DFT results

HSE06 on r2SCAN geometries gives an H atom (neighbours In at 1.85 Å (which has 5 O), In at 1.93 Å (5 O); nearest O at 2.48 and 2.60 Å) at interstitial H (charge -1; as H on metal; nearest metals In at 1.8 Å, In at 1.9 Å, In at 2.6 Å, Zn at 3.2 Å and In at 3.6 Å) in a-InGaZnO4 cooled at a rate of 270 × 10¹² K/s (remark: such values missed their lab check, which had only other elements; a learned potential made the glass; usually not the lowest form at this charge) a ²H QCC (C_Q) of 0.057 MHz and an EFG asymmetry parameter η of 0.41.